mBJ predicts that a neutral iodine monovacancy (site 2 of 4) in TlAlI4 (thallium aluminum iodide) (space group P2_1/c) (24 atoms/cell) has a net μ_spin per cell of 1 μB and a max. atomic spin moment m_s of 0.181 μB. DFT-PBEsol predicts that Se substituting for Te (next to 1 Ag, 1 In and 2 Mn) in AgMnInTe3 (space group P1) (1 in 18) has a net μ_spin per cell of 0.000 μB and a max. atomic spin moment m_s of 4.135 μB. DFT-r2SCAN gives a palladium-for-aluminum substitution in rhombohedral BiAlO3 (1 in every 8 substituted) a net μ_spin per cell of 1 μB and a max. atomic spin moment m_s of 0.614 μB. DFT-r2SCAN predicts that a neutral Pb-on-Th antisite in Rb2ThPbS4 (space group P2/m) (32-atom cell) (remark: doubtful: the moment doesn't fit the electron count, so bands are partly filled on this k-mesh) has a net μ_spin per cell of 1.491 μB and a max. atomic spin moment m_s of 0.176 μB.